DFT results

[r2SCAN+rVV10] NaN3 in R-3m, +1.6% biaxial strain in the (0001) plane, other dimensions held: E_strain = 1.139 meV per atom, mean biaxial stress (tension positive) = 0.869 GPa
[PET-OMAD-S (machine-learned potential)] fluorite CdF₂, (001) in-plane biaxial strain of +0.8%: E_strain = 0.988 meV per atom, mean biaxial stress (tension positive) = 1.506 GPa
[DFT-PBE] w-InN, (0001) in-plane biaxial strain of +3%: E_strain = 20.11 meV per atom, mean biaxial stress (tension positive) = 6.310 GPa
[PET-MAD-S 1.6+D3(BJ) (machine-learned potential)] ZnO in F-43m, -3% biaxial strain in the (111) plane: E_strain = 16.69 meV per atom, mean biaxial stress (tension positive) = -7.554 GPa